crystal, case, method, remark, initial-state Ga 1s binding-energy shift (relative to its element's mean in the defect-free film) [eV], initial-state Ga 1s binding-energy shift (relative to the same atom without the defect) [eV]
"InGaZnO4 (amorphous, quench rate = 270 K/ps)", "Ga atom (bonded to 4 O; to 5 O without the defect; 2.96 Å from the defect) at an O vacancy holding one H (charge -1; as H on metal; the missing O was bonded to 2 In and 1 Ga; nearest metals Zn at 1.5 Å, In at 1.9 Å, Zn at 2.1 Å, Zn at 2.6 Å and Ga at 3.0 Å)", r²SCAN, "not checked against measurements; a learned potential made the glass; metals trap two of the electrons, and in HSE06 such forms are almost never as stable as charge +1; includes a lasting rearrangement of the glass; without the cell's charged background, about 0.2 eV higher per unit of positive charge; with the core hole its sign may differ", -0.14, 0.20